Computed values

[RPBE] Sc substituting for Cu at the Σ5 (210)[001] symmetric tilt grain boundary in fcc Cu, one Sc atom per 0.14 nm² of boundary, pulled along its normal at 0 K with the lateral lattice held, 30-site bicrystal 3.6 Å across at its narrowest with boundaries 12 Å apart, strain counted from the clean bicrystal's length, tension positive (remark: a rearranged structure's, as it has already given way in part): normal stress at 12% elongation = 8.1 GPa, normal stress at 15% elongation = 9.0 GPa, normal stress at 18% elongation = 10.0 GPa, normal stress at 21% elongation = 10.5 GPa, normal stress at 22.5% elongation = 10.6 GPa, normal stress at 23.25% elongation = 10.5 GPa
[GGA-PBEsol] ideal, defect-free bcc Mo, (431) planes pulled apart along their normal at 0 K, in-plane lattice constrained, no shear, smallest repeat cell with slip ruled out, positive for tension: normal stress at 0% elongation = -0.2 GPa, normal stress at 3% elongation = 11.8 GPa, normal stress at 6% elongation = 21.2 GPa, normal stress at 9% elongation = 28.5 GPa, normal stress at 12% elongation = 34.3 GPa, normal stress at 15% elongation = 38.3 GPa
[GGA-PBEsol] (30-31)[1-210] symmetric tilt grain boundary in hcp Ru, laterally clamped tension normal to the boundary at 0 K, bicrystal with 60 sites, least width 2.7 Å, boundary spacing 12 Å, 450 eV energy cutoff, clean bicrystal length as gauge length, tension counted positive (remark: a lower structure of the boundary may exist; the cell's two boundaries interact; not fully relaxed): normal stress at 15.75% elongation = 21.9 GPa, normal stress at 16.5% elongation = 22.1 GPa, normal stress at 18% elongation = 21.4 GPa
[RPBE] Σ9 (221)[1-10] symmetric tilt GB in fcc Au with substitutional Tl, one thallium atom for every 0.51 nm² of grain boundary, elongated normal to it at 0 K with transverse dimensions constrained, 76-site bicrystal of least width 5.8 Å, boundaries separated by 13 Å, strain based on the clean bicrystal's length, positive values tensile (remark: not fully relaxed): normal stress at 15.75% elongation = 3.2 GPa, normal stress at 16.5% elongation = 3.1 GPa, normal stress at 18% elongation = 3.1 GPa